First-principles data

When AsRuTe (P2<sub>1</sub>/c, #14) is calculated with r2SCAN+rVV10, the formation energy is -0.49 eV atom⁻¹.